Computed values

HSE06 on r2SCAN+rVV10 geometries gives monoclinic P21/c Hf0.5Zr0.5O2 with 6.25% cation-site Sc doping and 1.56% of O sites vacant for charge compensation (clamped to the polar phase's (111) plane at +3% biaxial strain, in its own lowest orientation, one quasi-random Hf15Zr15Sc2O63 cell) (remark: not checked against measurements) an energy of the highest filled state with respect to the polar Pca2_1 film's, with the anions as the alignment reference of -0.19 eV and a CBO with respect to the polar Pca21 film, aligned at the anions of -0.11 eV.